Calculated properties

1. Ru2PtNi(110) surface in Pmmm, 8.7 Å film: r2SCAN meta-GGA work function 5.3 eV